DFT results

(110) monoclinic Hg3TeSe2 surface [Cc, no. 9], top layer Te, then Hg and Te; r2SCAN+rVV10; work function 5.09 eV
orthorhombic titanium vanadium nitride (Ti3VN4) [Cmmm, no. 65], (110) surface plane, top layer a half-occupied layer of TiV, then 2 N; r2SCAN meta-GGA; work function 3.35 eV
hexagonal scandium gold germanide (ScAuGe) [P63mc, no. 186], (10-12) surface plane, top layer Ge, then Au and 2 Sc; r2SCAN meta-GGA; work function 4.31 eV
trigonal scandium nitride (Sc3N2) [P-3m1, no. 164], (0001) surface plane, top layer Sc, then N; r2SCAN meta-GGA; work function 4.54 eV
monoclinic Y4Mg3Ru2 intermetallic [P2/m, no. 10], (001) surface plane, top layer Mg, then Y; r2SCAN meta-GGA; work function 3.33 eV
orthorhombic ScSn3 intermetallic [Cmcm, no. 63], (001) surface plane, top layer ScSn3, then ScSn3; r2SCAN meta-GGA; work function 4.19 eV
(0001) rhombohedral Zr2CO surface [R3m, no. 160], top layer Zr, then C; r2SCAN meta-GGA; work function 4.44 eV
(101) MnP-type RhGe surface, top layer Ge, then Ge and 2 Rh; r2SCAN meta-GGA; work function 4.86 eV
cubic magnesium iridium silicide (Mg3Ir3Si8) [F-43m, no. 216], (100) surface plane, top layer a half-occupied layer of Mg, then 4 Si; r2SCAN meta-GGA; work function 4.48 eV
BaPd2Si2 [Cmcm], (110) surface, ending in 2 Si over BaPd2; r2SCAN meta-GGA; work function 4.27 eV
tetragonal titanium silicide (Ti5Si3) [I4/mcm, no. 140], (101) surface plane, top layer Si, then Ti; r2SCAN meta-GGA; work function 4.27 eV; vs observed: Ti5Si3 (P63/mcm): work function 3.71 eV
orthorhombic Y4PdAu3 intermetallic [Pmm2, no. 25], (011) surface plane, top layer Au, then Y, Y, Au and Pd; r2SCAN meta-GGA; work function 3.25 eV